First-principles data

Cd2Zn3S3Se2 in R3m, #160 | LDA | ΔHf: -0.7 eV per atom
Cd8MgSnS2Te4Se4 in P2/m | MS-B86bl (remark: doubtful: it includes the strain energy of another functional's geometry) | ΔHf: -0.4 eV per atom
GaAl2Te3 in C2/m, #12 | PBEsol+D3(BJ) | ΔHf: -0.2 eV per atom
La3NdS4F4 in I4mm, #107 | GGA-PBEsol | ΔHf: -3.1 eV per atom
Sr2Ag2ZrSe2S3 in C2/m, #12 | SevenNet-0+D3(BJ) (machine-learned potential) | ΔHf: -1.4 eV per atom
In4GaAs5 in I-4m2, #119 | BEEF-vdW (remark: doubtful: it includes the strain energy of another functional's geometry) | ΔHf: -0.2 eV per atom
LiAl3In2S4Se4 in P-4 | MS2 (remark: doubtful: it includes the strain energy of another functional's geometry) | ΔHf: -1.0 eV per atom
AlVO4 in C2/m | BEEF-vdW (remark: doubtful: it includes the strain energy of another functional's geometry) | ΔHf: -2.6 eV per atom
TiTaGe in P-62m, #189 | LDA (remark: doubtful: it includes the strain energy of another functional's geometry) | ΔHf: -0.5 eV per atom
Ca6SeTe4S in C2/m | HSE | ΔHf: -1.9 eV per atom
Ta10Nb2Ru3 in Cm, #8 | r²SCAN | ΔHf: -0.2 eV per atom
MgCu2GeO4 in I-4, #82 | r²SCAN | ΔHf: -1.5 eV per atom
ZrTiPt2Si2 in Pmc21 | GGA-PBEsol | ΔHf: -1.1 eV per atom
Pd6Cu6In2Sn in C2/m, #12 | SOGGA (remark: doubtful: it includes the strain energy of another functional's geometry) | ΔHf: -0.3 eV per atom
K2In2I5Br in P1, #1 | LDA (remark: doubtful: it includes the strain energy of another functional's geometry) | ΔHf: -1.3 eV per atom
Ti4Co5Cu in P4/mmm, #123 | r²SCAN | ΔHf: -0.2 eV per atom